* MnCoAl5 in Cmcm, (010) surface, slab: large: r²SCAN chlorine adsorption energy calculated with the r²SCAN functional -2.25 eV
* L21 Co2MnSn, (110)-oriented surface: r²SCAN chlorine adsorption energy calculated with the r²SCAN functional -1.83 eV
* TiAsTe in Immm, #71, (011)-oriented surface: r²SCAN chlorine adsorption energy calculated with the r²SCAN functional -0.177 eV
* hexagonal hafnium diboride, (0001)-oriented surface, slab: large: r²SCAN chlorine adsorption energy calculated with the r²SCAN functional -3.02 eV